Compound; Symmetry; System; Functional; Remark; Minimum optical phonon frequency ω_min at the Γ point (imaginary modes negative) [cm⁻¹]
double perovskite Ba2YSbO6; Fm-3m; -; r2SCAN; doubtful: two programs disagree under PBEsol; 21.88
AlO4W; No. 65; -2% isotropic strain within the (001) plane; PET-OMAD-S (machine-learned potential); -; 155.0
Y2Zn; No. 123; -; PET-MAD-S 1.6 (machine-learned potential); -; 67.16
Sc2HfSe4; Cmmm; on the lattice of Sc2HfS4; r2SCAN; -; 87.21
Ir4Ni; No. 166; -1% isotropic strain within the (0001) plane; PET-OMat-S (machine-learned potential); -; 65.80
AlCo2Si; No. 225; -; HISS; -; 270.2
Hg2Mg2SSe3; No. 156; -3% isotropic strain within the (10-10) plane; r2SCAN; -; 13.55
S2Ti; No. 205; -; r2SCAN; -; -100.5